When w-AlN:(Ca,O) with Ca substituting 2.08% of cations and O substituting 2.08% of anions (fully relaxed, single Al47CaN47O SQS) is calculated with DFT-PBEsol (remark: the same calculation in r2SCAN+rVV10 missed its lab check), the high-frequency relative permittivity ε_∞ perpendicular to c is 4.55 and the electronic dielectric constant along [0001] is 4.77. When the N_i–P_Cu defect pair in copper (Cu) (space group Fm-3m) (periodic simulation cell of 108 sites) is calculated with DFT (r2SCAN) (remark: not checked against measurements), the E_b of the most stable configuration found (E_b > 0 for attraction) is 0.471 eV.